r2SCAN meta-GGA run on TiTa3N4 (space group P-6m2), dilute Li solute finished: heat of solution of Li on Ta's site = -0.04 eV, heat of solution of Li on Ta's site at saturation = 1.69 eV, change of volume by one atom of Li on Ta's site = -2.8 Å³